Simulation summary

| crystal | symmetry | case | functional | remark | substitutional energy [eV] |
|---|---|---|---|---|---|
| LaYAgZn | F-43m | substitutional gold impurity at the silver site (AuAg), 1 in every 8 substituted | DFT (r2SCAN) | - | -1.2 |
| Ti3Si | Pm-3n | substitutional niobium impurity at the titanium site (NbTi), 1 in every 24 substituted | MS-PBEl | doubtful: it includes the strain energy of another functional's geometry | 0.0 |
| CdHg5Te6 | P1 | substitutional copper impurity at the mercury site (CuHg) (site 3 of 5), 1 in every 10 substituted | DFT (r2SCAN) | - | 0.5 |
| delta′-dititanium nitride | I41/amd | substitutional sulfur impurity at the nitrogen site (SN), 1 in every 10 substituted | DFT-PBEsol | - | 2.5 |
| Na2PtTe2 | Cmc21 | substitutional iodine impurity at the tellurium site (ITe) (5-fold site), 1 in every 12 substituted | SevenNet-l3i5 (machine-learned potential) | - | -0.1 |
| Nb3S4 | P63/m | substitutional boron impurity at the sulfur site (BS) (6-fold site), 1 in every 16 substituted | r2SCAN+D3(BJ)+SOC | - | 2.6 |
| Ga7Te10 | R32 | substitutional cobalt impurity at the tellurium site (CoTe) (site 2 of 5), 1 in every 20 substituted | DFT-PBEsol | - | 1.9 |
| Ti5Nb3C2N6 | Pm | Sn substituting for Nb (next to 1 C and 5 N), 1 in 6 | PET-MAD-S 1.6 (machine-learned potential) | - | 4.7 |
| strontium stannate (SrSnO3) | Imma | substitutional barium impurity at the strontium site (BaSr), 1 in every 6 substituted | PET-OMat-S (machine-learned potential) | - | 0.3 |
| Cd4HgS4Se | P1 | substitutional arsenic impurity at the sulfur site (AsS) (site 4 of 4), 1 in every 16 substituted | r2SCAN+D3(BJ)-ATM | doubtful: it includes the strain energy of another functional's geometry | 2.1 |
| Ti3Zn2O | P4132 | substitutional aluminum impurity at the zinc site (AlZn), 1 in every 8 substituted | DFT (LDA) | doubtful: it includes the strain energy of another functional's geometry | -0.4 |
| Mg5Zn3 | P63/mcm | substitutional nickel impurity at the zinc site (NiZn), 1 in every 12 substituted | DFT (r2SCAN) | - | 0.0 |